r2SCAN+rVV10 run on MoRu2Ni in Imm2, (100) surface, 6.8 Å film finished: work function = 4.5 eV